Simulation summary

Q: What does r2SCAN+rVV10 give for CsYIn2Br6 [R3, no. 146]?
A: The shortest Y–Br bond length is 2.78 angstrom, the shortest In–Br bond length is 3.14 angstrom and the shortest Cs–Br bond length is 3.44 angstrom.

Task: estimate the r²SCAN result for Sr3Cu4Sn4 [I-43m, no. 217].
Answer: shortest Cu–Sn bond length 2.59 angstrom and shortest Sr–Sn bond length 3.33 angstrom

Q: What does r2SCAN+rVV10 give for KSmGeSe4 [P2_1, no. 4]?
A: The shortest Ge–Se bond length is 2.32 angstrom, the shortest Sm–Se bond length is 2.96 angstrom and the shortest K–Se bond length is 3.30 angstrom.

Q: What does r²SCAN give for Sc7Fe2Te2 [Imm2, no. 44]?
A: The shortest Sc–Fe bond length is 2.63 angstrom and the shortest Sc–Te bond length is 2.94 angstrom.